Compound; Space group; Case; Functional; Remark; Result
short-circuited metal-ferroelectric-metal capacitor with (001)-oriented Pca21 Hf0.5Zr0.5O2 and TaN(110) electrodes; -; single-domain ordered-alloy slab with 8 cation planes, rock-salt-structured TaN strained to match it, abrupt contacts, P = 0 for cubic fluorite; PBEsol with a finer k-mesh on r2SCAN+rVV10 geometries; "the same calculation in r2SCAN+rVV10 missed its lab check; includes any change in the interface's bonding"; change in the electron barrier on polarization switching (pointing away from the electrode minus toward it) 0.73 eV
monoclinic ZrO2; P21/c; N on O's site next to Nb on Zr's site, in its lowest form at each charge; HSE06; not checked against measurements; "relaxation volume (charge 0) -2.9 Å³; slope of the formation energy with tensile biaxial strain in the (001) plane (charge 0) 70 meV/%; slope of the formation energy with tensile strain under uniaxial stress along [100] (charge 0) 20 meV/%"
interstitial O in amorphous Ga-Zn oxide (Ga:Zn = 5:1); -; at a site where it rests at charge 0 as a peroxide ion, with O bonded to Ga at 1.89 Å, and O bonded to Ga at 1.93 Å, Ga at 1.96 Å; HSE06; "a learned potential made the glass; not checked against measurements, and a related check on crystals missed; the RPA puts such levels lower in energy; one site in one model"; transition level below conduction band (0/-2) 1.47 eV
zinc-blende InP; F-43m; point defect K_In, defect charge -2, K in a relaxed off-site position, scattering by free carriers excluded, 1e20 defects per cm³; HSE06 (partly with r2SCAN force constants) + T-matrix and Boltzmann transport; the same calculation in r2SCAN missed its lab check on dopants that give free carriers; "mean phonon-defect scattering rate from the mass change alone (0.5 THz) 0.019 ns⁻¹; mean phonon-defect scattering rate from the mass change alone (1 THz) 0.35 ns⁻¹; mean phonon-defect scattering rate from the mass change alone (1.5 THz) 2.3 ns⁻¹; mean phonon-defect scattering rate from the mass change alone (2 THz) 12 ns⁻¹; mean phonon-defect scattering rate from the mass change alone (3 THz) 67 ns⁻¹"
hexagonal La2O3; P-3m1; Si on La's site next to Sr on La's site, in its lowest form at each charge; HSE06; not checked against measurements; "change in formation energy at a hydrostatic volume change of -1.5% (charge 0) -29 meV; change in formation energy at a hydrostatic volume change of +1.5% (charge 0) 4 meV; change in formation energy at -2% biaxial strain in the (001) plane (charge 0) -594 meV; change in formation energy at +2% biaxial strain in the (001) plane (charge 0) 325 meV; change in formation energy at -1% strain under uniaxial stress along [100] in the most favourable orientation (charge 0) -49 meV; change in formation energy at +1% strain under uniaxial stress along [100] in the most favourable orientation (charge 0) 24 meV"
reaction Pt(CH3)3(Cp)* + H* → Pt(CH3)2(Cp)* + CH4* on Pt(111); -; -; optB88-vdW//rev-vdW-DF2; the same calculation in rev-vdW-DF2 missed its lab check; activation barrier from the separately adsorbed reactants 1.26 eV
TiN(001)/a-Ta2O5/TiN(001) (+5.2 O/nm²); -; "Ti atom (bonded to 1 O at 1.80 Å and 4 N at 1.98 to 2.28 Å; 2.3 Å from the defect's centre; in the electrode's outer plane) at an N vacancy (in the electrode's outer plane) in a stack"; r2SCAN ΔSCF; "atoms' shifts narrowly missed their lab check; one small model of the interface"; core-level Ti 2p binding-energy shift (relative to the same atom without the defect) -0.28 eV
H transfer to the surface (SiH3N(CH3)2* → SiH2N(CH3)2* + H*) on the Si-terminated TaSi2(10-12) slab with a preadsorbed Cl layer of 7.9 atoms nm⁻²; -; surface cell area 1.53 nm²; optB88-vdW//rev-vdW-DF2; "the same calculation in rev-vdW-DF2 missed its lab check on clean surfaces' barriers; the layer has a lower arrangement that the search missed; the surface itself rearranges; the layer rearranges into a higher form than its reference, and a lower one may exist; may include a further rebuilding of the surface; any barrier to entering the layer is left out"; energy of the transition state relative to the gas-phase reactant -0.46 eV
a-In-Ga-O (cation ratio In:Ga = 2:1); -; "12 O atoms (those within 4 Å of the defect) at interstitial H (charge -1; as H on metal; nearest metals In at 1.9 Å, In at 1.9 Å, Ga at 2.3 Å, In at 3.2 Å and Ga at 3.3 Å)"; r2SCAN; "not checked against measurements; a learned potential made the glass; usually not the lowest form at this charge; without the cell's charged background, about 0.2 eV higher per unit of positive charge"; mean initial-state O 1s binding-energy shift (relative to the same atoms without the defect) -0.06 eV
wurtzite ZnO; P63mc; Ag on Zn's site next to Al on Zn's site, in its lowest form at each charge; HSE06; not checked against measurements; "change in formation energy at a hydrostatic volume change of -1.5% (charge 0) 53 meV; change in formation energy at a hydrostatic volume change of +1.5% (charge 0) -53 meV; change in formation energy at -2% biaxial strain in the (001) plane (charge 0) 74 meV; change in formation energy at +2% biaxial strain in the (001) plane (charge 0) -102 meV; change in formation energy at -1% strain under uniaxial stress along [100] in the most favourable orientation (charge 0) 5 meV; change in formation energy at +1% strain under uniaxial stress along [100] in the most favourable orientation (charge 0) -25 meV"
interstitial O near the SiO2/Si0.75Ge0.25(001) interface, with Si0.75Ge0.25 strained to match Si; -; Si0.75Ge0.25 side of interface 2, 0.8 Å in, coordinated by 2 Si when charged 0 and by 2 Si when charged -2; r2SCAN; "one site in one model; shallow levels aren't counted"; stable charge across the gap of Si0.75Ge0.25 0.00 e
post-reactive complex for RhCl3 + SiH2I2 → RhCl2I + SiH2ClI (ligand exchange, gas phase); -; S = 0; PBE0-D3(BJ)//ωB97X-D3(BJ); "not checked against measurements; a ground state's spin is unsure"; enthalpy at 298 K relative to the separated reactants -168.4 kJ/mol
H2O + F → HF + OH reaction with all species adsorbed on Ir(100); -; -; r2SCAN+rVV10//rev-vdW-DF2; not checked against measurements; reaction energy (each species adsorbed separately) 0.14 eV
NiCl2* dissociation to NiCl* and Cl* on the Al/Ni-terminated NiAl(110) surface with 22.4 preadsorbed Ni atoms per nm²; -; surface cell area 0.94 nm²; harmonic transition-state theory on optB88-vdW//rev-vdW-DF2; "the same calculation in rev-vdW-DF2 missed its lab check on clean surfaces' barriers; the saddle has no imaginary mode on a rigid slab; the surface itself rearranges; the program warned about an electronic state; the layer rearranges into a higher form than its reference, and a lower one may exist; the saddle is mainly another motion than the bond's breaking"; log10 of the reaction probability per collision from the gas (300 °C) 0.0
amorphous InGaZnO4 with 6.9 OH/nm²; -; "band of the bend of OH bonded to Ga and In (the highest in wavenumber of 4 such; one mode per cell) at the reacting site after the step O-H* + O-WF5* → (O)2WF4* + HF (earlier: WF6 binds at O-H and loses F as HF), cell area 1.2 nm²"; rev-vdW-DF2; "not checked against measurements; one small patch, and a learned potential made the glass; the product may have lower forms"; infrared intensity (per cell, field normal to the surface) 3.8 km/mol
zinc-blende SiGe; F-43m; Re on Si's site, an ordered alloy, in its lowest form at each charge; DD-r2SCAN; not checked against measurements; "relaxation volume (charge +1, Fermi level at the valence band top) 4.9 Å³; relaxation volume (charge +1, Fermi level at the conduction band bottom) 2.3 Å³; slope of the formation energy with tensile biaxial strain in the (001) plane (charge +1, Fermi level at the valence band top) -34 meV/%; slope of the formation energy with tensile strain under uniaxial stress along [110] (charge +1, Fermi level at the valence band top) -17 meV/%"